Calculated properties

| Compound | Space group | Method | Assured electron Fermi-surface complexity factor N$_v$*K* at the HSE06 level | Assured m*$_{DOS}$,e (HSE06) [m0] | Smallest vertical energy difference, up to 5 eV, between the electron band and the next band near the conduction band edge in HSE06 [eV] | Average effective mass of the heavier carrier (HSE06) [m0] |
|---|---|---|---|---|---|---|
| LiZnInAsP | Pmm2 | HSE | 0.9 | 0.10 | 0.60 | 0.25 |
| CaCd$_2$P$_2$ | P$\bar{3}$m1, no. 164 | HSE | 0.9 | 0.14 | 0.19 | 0.57 |
| beta-KBiSe$_2$ | - | HSE | 1.6 | 0.32 | 1.71 | 1.44 |